DFT-r2SCAN predicts that the (001) surface plane of La4O4TeSe (space group P4/mmm) has a surface energy of 0.7 J/m^2.

r2SCAN+rVV10 predicts that the (110) surface plane of Sr4GeTe2 (space group Pbam) has a surface energy of 0.6 J/m^2.

DFT-r2SCAN predicts that the (001) surface plane of TaSiTe (space group P4/nmm) has a surface energy of 0.1 J/m^2.

DFT-r2SCAN gives the (11-1) surface plane of palladium boride (Pd16B3) (space group C2/c) a surface energy of 1.7 J/m^2.

DFT-r2SCAN gives the (120) surface of TlAg2Zn2(AsO4)3 (space group C2/c) a surface energy of 0.6 J/m^2.

DFT-r2SCAN gives the (11-20) surface plane of Al3BC (space group P63cm) a surface energy of 1.7 J/m^2.

DFT-r2SCAN predicts that the (221) surface plane of aluminum rhodium fluoride (AlRhF6) (space group Fm-3m) has a surface energy of 1.0 J/m^2.

DFT-r2SCAN predicts that the (100) surface plane of FeSbO4 (space group I41md) has a surface energy of 1.1 J/m^2.